Computed values

hybrid DFT (HSE06) gives the O-site N dopant in a-InGaZnO<sub>4</sub> (O site, originally CN = 3 with r(O–In) = 2.05, 2.06, 2.12 Å) (remark: a learned potential made the glass; not checked against measurements, and a related check on crystals missed; one site in one model) a reaction energy of filling the O vacancy (negative if favourable) (from ½N2, charge 0 when empty and -1 when filled, Fermi level at the conduction band minimum) of 0.77 eV and a reaction energy of filling the O vacancy (negative if favourable) (from ½N2, charge +2 when empty and -1 when filled, Fermi level at the conduction band minimum) of 0.90 eV.